At the r2SCAN+rVV10 level, GaSe2 (space group P-1) shows a rate of change of the band gap with pressure of 111 meV/GPa, a calculated bandgap volume deformation potential αV of -1.66 eV, a calculated volume deformation potential of the minimum direct band gap of -1.52 eV and a B of 15.1 GPa.
According to DFT-r2SCAN, Hf2Ni2InBi (space group I-42d) has a rate of change of the band gap with pressure of 4.4 meV/GPa, a calculated bandgap volume deformation potential αV of -0.55 eV, a calculated volume deformation potential of the minimum direct band gap of -0.55 eV and a B of 127 GPa.